Pd2AuGa2(100) surface (P4/mbm), 3.6 Å thin film / r²SCAN / mean distance to the nearest neighbour: 2.594 Å / distance between the film's outermost nuclei: 2.204 Å / shortest distance between two atoms: 2.531 Å
ordered LaSe0.8S0.2(110) surface (I4/mmm), 12.0 Å thin film / r²SCAN / mean distance to the nearest neighbour: 2.961 Å / distance between the film's outermost nuclei: 9.504 Å / shortest distance between two atoms: 2.834 Å
Rb2NiBr5(100) surface (I4mm), 18.6 Å thin film / HSE06 / mean distance to the nearest neighbour: 2.689 Å / distance between the film's outermost nuclei: 18.32 Å / shortest distance between two atoms: 2.366 Å
Nb4GaSb2(101) surface (I4/mcm), 6.7 Å thin film / r²SCAN / mean distance to the nearest neighbour: 2.677 Å / distance between the film's outermost nuclei: 5.622 Å / shortest distance between two atoms: 2.605 Å
Cs2NaTiCl6, (110) film, about 11 Å thick, with F for the outermost Cl / GGA-PBEsol / mean distance to the nearest neighbour: 2.548 Å / height between the outermost atoms: 9.587 Å / distance from a replaced site to the nearest atom of the rest of the film: 1.830 Å
CaNiCN (P4/nmm), (100) surface, 6.8 Å film / r²SCAN / mean distance to the nearest neighbour: 1.755 Å / distance between the film's outermost nuclei: 5.206 Å / shortest distance between two atoms: 1.249 Å
Yb5Si3(10-11) surface (P63/mcm), 4.8 Å thin film / r²SCAN / mean distance to the nearest neighbour: 2.783 Å / distance between the film's outermost nuclei: 4.419 Å / shortest distance between two atoms: 2.556 Å
Zr2TiO6(100) surface (P42/mnm), 4.8 Å thin film / HSE06 / mean distance to the nearest neighbour: 1.887 Å / distance between the film's outermost nuclei: 4.434 Å / shortest distance between two atoms: 1.808 Å
LuSn2(001) surface (Cmcm), 10.6 Å thin film / r²SCAN / mean distance to the nearest neighbour: 3.007 Å / distance between the film's outermost nuclei: 8.950 Å / shortest distance between two atoms: 2.895 Å
Mg2Pd2Ga3(001) surface (C2/m), 12.4 Å thin film / r²SCAN / mean distance to the nearest neighbour: 2.563 Å / distance between the film's outermost nuclei: 11.32 Å / shortest distance between two atoms: 2.490 Å
Rb2CaBr4(010) surface (C2/m), 10.8 Å thin film / HSE06 / mean distance to the nearest neighbour: 2.974 Å / distance between the film's outermost nuclei: 10.01 Å / shortest distance between two atoms: 2.737 Å
W2MoGe2Si4 (I4mm), (110) surface, 9.1 Å film / r²SCAN / mean distance to the nearest neighbour: 2.534 Å / distance between the film's outermost nuclei: 7.300 Å / shortest distance between two atoms: 2.440 Å